First-principles data

Task: estimate the MACE-MPA-0 (machine-learned potential) result for a neutral S interstitial in W4S7Se in P3m1 (48-atom cell, from the pure elements) (remark: doubtful: it includes the strain energy of another functional's geometry).
Answer: formation energy 2.9 eV

Task: estimate the vdW-DF-cx result for the point defect V(Zr)× in CuZr2Se4 in I41/amd, #141 (28-atom supercell, referenced to the pure elements) (remark: doubtful: it includes the strain energy of another functional's geometry).
Answer: formation energy 3.4 eV

Task: estimate the optB88-vdW result for the point defect W(i)× in WTaTe4 in P-6m2, #187 (24-atom supercell, referenced to the pure elements) (remark: doubtful: it includes the strain energy of another functional's geometry).
Answer: formation energy 2.8 eV

Q: What does r²SCAN+rVV10 give for the point defect Al(Ga)× in AlGaO3 in R3c, #161 (40-atom supercell, referenced to the pure elements) (remark: doubtful: it includes the strain energy of another functional's geometry)?
A: The formation energy is -3.0 eV.

Task: estimate the PBE+D3(BJ) result for the point defect V(Ga)× (site 1 of 2) in Al2Ga2BP5 in Cm, #8 (30-atom supercell, referenced to the pure elements) (remark: doubtful: it includes the strain energy of another functional's geometry).
Answer: formation energy 4.1 eV

Task: estimate the DFT (LDA) result for the point defect V(In)× in CuPt-type In0.5Ga0.5As (28-atom supercell, referenced to the pure elements) (remark: doubtful: it includes the strain energy of another functional's geometry).
Answer: formation energy 3.2 eV

Task: estimate the revPBE+D3(BJ) result for the point defect V(I)× in KO4I in I41/a, #88 (24-atom supercell, referenced to the pure elements) (remark: doubtful: it includes the strain energy of another functional's geometry).
Answer: formation energy 0.3 eV

Task: estimate the PBE+D3(BJ) result for the point defect V(S)× (site 8 of 8) in Nb2HfSnS8 in P3m1, #156 (48-atom supercell, referenced to the pure elements).
Answer: formation energy 1.7 eV

Q: What does DFT (r2SCAN) give for the point defect V(Zr)× in Co7Zr4Si6 in Im-3m, #229 (34-atom supercell, referenced to the pure elements)?
A: The formation energy is 4.1 eV.

Q: What does DFT (LDA) give for the point defect V(Ge)× (next to 1 Ge and 3 Sn) in SnGeSi in P3m1, #156 (24-atom supercell, referenced to the pure elements) (remark: doubtful: it includes the strain energy of another functional's geometry)?
A: The formation energy is 1.9 eV.

Task: estimate the DFT-PBEsol result for a neutral B interstitial in CoNi3Al4 in Im-3m (32-atom cell, from the pure elements).
Answer: formation energy 2.5 eV

Q: What does DFT (LDA) give for the point defect V(Si)× (site 9 of 11) in GeSi11 in Cm, #8 (germanium-rich, 36 atoms/cell) (remark: doubtful: it includes the strain energy of another functional's geometry)?
A: The formation energy is 3.3 eV.